DFT results

According to SCAN, KGe2Br5 (I4/mcm) has a hole conductivity effective mass (directional harmonic mean) of 2.103 m0.

At the LDA level, Cd2SSe (Cm) (Cm order with 50% unlike pairs) shows a calculated band gap Eg of 0.84 eV.

According to GGA-PBEsol, InGaAsSb (Pmm2, No. 25) (under biaxial strain of +1.5% in the (001) plane) has a volume of 28.8 Å³/atom.

At the GGA-PBEsol level, Pt3TeO6 (R3, No. 146) shows a ρ_calc of 10.39 g/cm^3, a mean nearest-neighbor separation of 2.025 angstrom, a unit cell dimension a of 5.103 angstrom, a cell length c of 17.20 angstrom and an average distance from the Pt site to its 6 nearest neighbors of 2.199 angstrom.

According to rigid-ion Morse (force field), magnesium zinc oxide (MgZnO2) (Cm, No. 8) (+1.5% strain along the [100] axis, no transverse cell relaxation) has a strain energy per atom of 1.355 meV/atom and a uniaxial stress (tension positive) of 2.430 GPa.

According to SevenNet-0 (machine-learned potential), potassium copper gallium chloride (K2CuGaCl6) (Fm-3m, No. 225) has a formation energy of -1.37 eV atom⁻¹.

At the GGA-PBE level, AuSbS2 (C2/m, No. 12) shows an electronic density of states at the Fermi level N(EF) of 0.222 states/eV per atom.

At the LDA level, YGe2SbTe5 (P3m1, No. 156) (under 2 GPa pressure) shows a calculated min. direct gap of 0.439 eV.

At the r²SCAN level, K2SeBr6 (Fm-3m, No. 225) (uniaxial strain ε = -1% along [111]) (remark: doubtful) shows a hole conductivity effective mass (directional harmonic mean) of 1.065 m0.

According to r²SCAN, tungsten molybdenum nitride (W3Mo5N8) (C2/m, No. 12) has a volume of 10.0 Å³/atom.

At the PBE+D3(BJ) level, chromium vanadium sulfide (CrVS4) (P-6m2, No. 187) (under biaxial strain of -0.75% in the (0001) plane) shows a unit cell dimension a of 3.050 angstrom, a cell length c of 11.72 angstrom, a ρ_calc of 4.064 g/cm^3, a mean nearest-neighbor separation of 2.304 angstrom, a distance from vanadium to the closest atom in its first coordination shell of 2.322 angstrom and a maximum first-shell bond length around vanadium of 2.322 angstrom.

At the PET-OMAD-S (machine-learned potential) level, tantalum niobium carbide (TaNbC) (P3m1, No. 156) shows a formation energy of -0.60 eV atom⁻¹.

According to MACE-MPA-0 (machine-learned potential), barium calcium hafnium oxide (Ba2CaHf3O9) (Amm2, No. 38) has a formation energy of -3.49 eV atom⁻¹.

According to PBE+D3(BJ), NbW3Se8 (Pmm2) (+3.6% uniaxial strain along [100], other dimensions held) has a density of states N(E) averaged over approximately EF ± 0.4 eV of 0.259 states/eV per atom, a strain energy per atom of 13.65 meV/atom and a uniaxial stress (tension positive) of 5.871 GPa.

At the GGA-PBE level, tantalum niobium antimonide (TaNb3Sb4) (Pmm2, No. 25) shows a volume of 21.4 Å³/atom.

At the GGA-PBE level, titanium molybdenum nitride (TiMoN2) (P-6m2, No. 187) (uniaxial strain ε = +0.5% along [0001]) shows a density of states N(E) averaged over approximately EF ± 0.2 eV of 0.471 states/eV per atom, a strain energy per atom of 0.420 meV/atom and a uniaxial stress (tension positive) of 2.960 GPa.

According to PBE+D3(BJ), zirconium tin telluride (ZrSnTe4) (P2/m, No. 10) (uniaxial strain ε = +2% along [001]) has a volume of 30.7 Å³/atom.

At the LDA level, cadmium mercury telluride (CdHgTe2) (P3m1, No. 156) (remark: without LO-TO splitting) shows a highest optical phonon frequency at Γ of 160 cm-1.

At the GGA-PBEsol level, barium strontium titanium oxide (Ba2SrTi3O9) (Amm2, No. 38) (biaxially strained by +1.6% in the (001) plane, cell otherwise fixed) shows a hole conductivity effective mass (directional harmonic mean) of 1.236 m0, a strain energy per atom of 6.918 meV/atom and a mean in-plane stress (negative in compression) of 5.753 GPa.

According to GGA-PBEsol, hafnium cobalt ruthenium boride (Hf3CoRu2B3) (Amm2, No. 38) (under biaxial strain of +2% in the (100) plane) (remark: doubtful: the average over energy may be far from the value at the Fermi level itself, and can even change the other way) has a density of states N(E) averaged over approximately EF ± 0.2 eV of 0.241 states/eV per atom.

At the r²SCAN level, indium gallium aluminum antimonide (In2GaAlSb4) (P-4m2, No. 115) (remark: without LO-TO splitting) shows a highest optical phonon frequency at Γ of 318 cm-1.

At the GLLB-SC level, rutile-type CaBr2 (P4_2/mnm, No. 136) (under 2 GPa pressure) shows a hole conductivity effective mass (directional harmonic mean) of 1.726 m0.

At the rVV10 level, TaAsI (R3m, No. 160) (under 1 GPa pressure) (remark: doubtful: the average over energy may be far from the value at the Fermi level itself, and can even change the other way) shows a density of states N(E) averaged over approximately EF ± 0.2 eV of 0.508 states/eV per atom.

At the WC level, Mo4S7Se (Cm, No. 8) (remark: doubtful: it includes the strain energy of another functional's geometry) shows a formation energy of -0.94 eV atom⁻¹.